Task: estimate the transition-state theory on rev-vdW-DF2//r2SCAN+rVV10 result for tricarbonyl(trimethylenemethane)ruthenium adsorbed on a full inhibitor layer of acetylacetone (enol) (bound by Hacac → C5H7O2* + ½ H2; 2.5 per nm²) on bare Ru(0001) surface (supercell area 1.57 nm², p_gas = 10 Pa) (remark: not checked against measurements; with estimated vibrations).
Answer: common logarithm of the fraction of sites occupied by the intact molecule at equilibrium at 250 °C, disregarding reactions -9.9

Task: estimate the transition-state theory on r2SCAN+rVV10 result for tricarbonyl(trimethylenemethane)ruthenium adsorbed on a full inhibitor layer of butanal (bound by butanal → C4H7O* + ½ H2; 4.0 per nm²), less one molecule per cell, on bare W(110) surface (supercell area 1.48 nm², p_gas = 10 Pa) (remark: not checked against measurements; it binds more strongly between the inhibitors; with estimated vibrations).
Answer: common logarithm of the fraction of sites occupied by the intact molecule at equilibrium at 250 °C, disregarding reactions -5.9

Q: What does transition-state theory on rev-vdW-DF2//r2SCAN+rVV10 give for ethanol adsorbed on bare Co(0001) surface (supercell area 0.84 nm², p_gas = 10 Pa) (remark: this method missed its lab check on desorption)?
A: The common logarithm of the fraction of sites occupied by the intact molecule at equilibrium at 250 °C, disregarding reactions is -6.5.

Q: What does transition-state theory on optB88-vdW//r2SCAN+rVV10 give for dimethylbis(methylcyclopentadienyl)hafnium adsorbed on a full inhibitor layer of bis(dimethylamino)dimethylsilane (bound by SiMe2(NMe2)2 + H* → SiC4H12N* + C2H7N; 1.7 per nm²) on amorphous HfO₂ with 6.7×10¹⁴ OH/cm² (supercell area 1.19 nm², p_gas = 10 Pa) (remark: not checked against measurements; crowded by its periodic images; one patch of a glass that a learned potential made; with estimated vibrations)?
A: The common logarithm of the fraction of sites occupied by the intact molecule at equilibrium at 250 °C, disregarding reactions is -6.3.

Task: estimate the transition-state theory on HSE06-D3(BJ)//r2SCAN+rVV10 result for bis(ethylcyclopentadienyl)ruthenium adsorbed on a full inhibitor layer of methanesulfonic acid (bound by MeSO3H + OH* → CH3SO3* + H2O; 3.4 per nm²) on amorphous SiO₂ with 4.1×10¹⁴ OH/cm² (supercell area 1.45 nm², p_gas = 10 Pa) (remark: not checked against measurements; one patch of a glass that a learned potential made; the slab has a lower form; with estimated vibrations).
Answer: common logarithm of the fraction of sites occupied by the intact molecule at equilibrium at 250 °C, disregarding reactions -7.1

Task: estimate the transition-state theory on rev-vdW-DF2//r2SCAN+rVV10 result for MoCl5 adsorbed on a full inhibitor layer of 1,3-dimethylimidazol-2-ylidene (bound by IMe → C5H7N2* + ½ H2; 2.6 per nm²), less one molecule per cell, on bare Mo(110) surface (supercell area 1.54 nm², p_gas = 10 Pa) (remark: not checked against measurements; with estimated vibrations).
Answer: common logarithm of the fraction of sites occupied by the intact molecule at equilibrium at 400 °C, disregarding reactions 0.0

Q: What does transition-state theory on optB88-vdW//r2SCAN+rVV10 give for Hf(NO3)4 adsorbed on native copper oxide modeled as Cu₂O(100) with 5.6 bridging OH nm⁻² (supercell area 1.43 nm², p_gas = 10 Pa) (remark: not checked against measurements)?
A: The common logarithm of the fraction of sites occupied by the intact molecule at equilibrium at 250 °C, disregarding reactions is -0.4.

Task: estimate the transition-state theory on r2SCAN+rVV10 result for trimethoxy(propyl)silane adsorbed on amorphous Si₃N₄ with 4.3×10¹⁴ cm⁻² NH₂ and 4.3×10¹⁴ cm⁻² NH (supercell area 1.16 nm², p_gas = 10 Pa) (remark: not checked against measurements; one patch of a glass that a learned potential made; the slab has a lower form).
Answer: common logarithm of the fraction of sites occupied by the intact molecule at equilibrium at 250 °C, disregarding reactions -7.6